Computed values

With HSE06-D3(BJ)//r2SCAN+rVV10, we obtain for the etch step (*Si)GeHF2 + HCl(g) → *SiH + GeHClF2(g) (HCl breaking the last Ge-Si back bond) on Si(111) with a single hydrogen atom chemisorbed on each first-layer silicon atom (computational cell spanning 1.15 nm² in the surface plane) (remark: its k-points omit Γ, so the gap may be too wide) a calculated E_gap (thin slab, incl. surface states, before reaction) of 1.85 eV, a position of the slab's highest filled level prior to reaction, with the vacuum level set to zero of -5.75 eV, an E_LUMO (slab, before reaction, vs. vacuum) of -3.90 eV, a calculated band gap of the thin slab at the transition state, including surface states of 1.85 eV, a calculated thin-slab E_gap incl. surface states after reaction and desorption of any volatile product of 1.85 eV and an E_HOMO of the reacted slab (E_vac = 0, any gas product removed) of -5.27 eV. With HSE06-D3(BJ)//r2SCAN+rVV10, we obtain for the etch step (*O)2SiF2 + FNO(g) → (*O)SiF3 + *ONO (FNO breaking the Si-O back bond; once the site has reacted with 1 HF) on α-cristobalite SiO2(101) surface with 4.9 single silanols/nm² (computational cell spanning 1.63 nm² in the surface plane) a calculated E_gap (thin slab, incl. surface states, before reaction) of 7.72 eV, a position of the slab's highest filled level prior to reaction, with the vacuum level set to zero of -9.16 eV, an E_LUMO (slab, before reaction, vs. vacuum) of -1.44 eV and a calculated bandgap of the thin slab with surface states in the adsorbed-product configuration of 4.80 eV.